Mg8SiGe3 (space group Pm-3m, cubic) by DFT-r2SCAN -> transverse acoustic velocity vT in polycrystalline form 4.204 km s⁻¹, Debye temperature from elastic wave velocities 496.2 K
UHfN2 (space group P4/mmm, tetragonal) by DFT-PBEsol -> transverse acoustic velocity vT in polycrystalline form 3.058 km s⁻¹, Debye temperature from elastic wave velocities 435.9 K
NiSc2As (space group Amm2, orthorhombic) by DFT-PBEsol -> transverse acoustic velocity vT in polycrystalline form 3.452 km s⁻¹, Debye temperature from elastic wave velocities 442.6 K
Cd6Se4TeS (space group C222, orthorhombic) by PET-OMat-S (machine-learned potential) -> transverse acoustic velocity vT in polycrystalline form 1.676 km s⁻¹, Debye temperature from elastic wave velocities 180.1 K
Os6Ti2TaMg3 (space group Cmmm, orthorhombic) by DFT-r2SCAN -> transverse acoustic velocity vT in polycrystalline form 2.626 km s⁻¹, Debye temperature from elastic wave velocities 353.4 K
Ru2CsAsP (space group Cmcm, orthorhombic) by DFT-r2SCAN -> transverse acoustic velocity vT in polycrystalline form 2.174 km s⁻¹, Debye temperature from elastic wave velocities 249.9 K
Sc4SiGeO10 (space group I-4m2, tetragonal) by MACE-MPA-0 (machine-learned potential) -> transverse acoustic velocity vT in polycrystalline form 4.742 km s⁻¹, Debye temperature from elastic wave velocities 667.0 K
Cu6Ni6Ag2Co (space group Fmm2, orthorhombic) by MACE-MPA-0 (machine-learned potential) -> transverse acoustic velocity vT in polycrystalline form 2.521 km s⁻¹, Debye temperature from elastic wave velocities 364.0 K
Pt2Rb8AsP3 (space group Cm, monoclinic) by MACE-MPA-0 (machine-learned potential) -> transverse acoustic velocity vT in polycrystalline form 1.111 km s⁻¹, Debye temperature from elastic wave velocities 109.3 K
Ni2Co5RuFe2 (space group Cm, monoclinic) by MACE-MPA-0 (machine-learned potential) -> transverse acoustic velocity vT in polycrystalline form 2.995 km s⁻¹, Debye temperature from elastic wave velocities 441.7 K
CuInAl (space group Ima2, orthorhombic) by MACE-MPA-0 (machine-learned potential) -> transverse acoustic velocity vT in polycrystalline form 1.928 km s⁻¹, Debye temperature from elastic wave velocities 248.6 K
Zn12SiGe5O24 (space group P1, triclinic) by DFT-PBEsol -> transverse acoustic velocity vT in polycrystalline form 2.504 km s⁻¹, Debye temperature from elastic wave velocities 356.9 K
Co3WTa (space group Cc, monoclinic) by PET-OMat-S (machine-learned potential) -> transverse acoustic velocity vT in polycrystalline form 2.285 km s⁻¹, Debye temperature from elastic wave velocities 325.7 K
CdPbHg2Zn2S6 (space group P1) by PET-OMAD-S+D3(BJ) (machine-learned potential) -> transverse acoustic velocity vT in polycrystalline form 1.773 km s⁻¹, Debye temperature from elastic wave velocities 218.3 K
NiCo4Fe5 (space group P4/m, tetragonal) by DFT-PBEsol -> transverse acoustic velocity vT in polycrystalline form 2.944 km s⁻¹, Debye temperature from elastic wave velocities 442.9 K
HfZrNb3MoN6 (space group Amm2) by PET-OMAD-S (machine-learned potential) -> transverse acoustic velocity vT in polycrystalline form 3.943 km s⁻¹, Debye temperature from elastic wave velocities 593.6 K